Simulation summary

formula; system; theory; remark; log k (base 10, k in s⁻¹) for the surface reaction from the adsorbed state at 250 °C
a-SiO2 with an OH site density of 4.1 sites/nm²; "reaction O-H* + HfI4 → O-HfI3* + HI at a full inhibitor layer of butylphosphonic acid (bound by BuPO3H2 + OH* → PC4H10O3* + H2O; 3.4 per nm²), less one molecule per cell,, 1.45 nm² slab cell, gas phase at 10 Pa"; transition-state theory on rev-vdW-DF2//r2SCAN+rVV10; "not checked against measurements; an unconfirmed saddle; one patch of a glass that a learned potential made; the slab has a lower form; with estimated vibrations"; -0.4
amorphous Si3N4 surface with 4.3 NH2 nm⁻² and 4.3 NH nm⁻²; "reaction Ru(tmm)(CO)3 → Ru(tmm)(CO)2* + CO (Ru(tmm)(CO)3 = tricarbonyl(trimethylenemethane)ruthenium) at a full inhibitor layer of 1,2,4-triazole (bound by triazole + NH2* → C2H2N3* + NH3; 3.4 per nm²), less one molecule per cell,, 1.16 nm² slab cell, gas phase at 10 Pa"; transition-state theory on optB88-vdW//r2SCAN+rVV10; "not checked against measurements; its edge-sharing tetrahedra may be unusually reactive; one patch of a glass that a learned potential made; the slab has a lower form; with estimated vibrations"; -4.7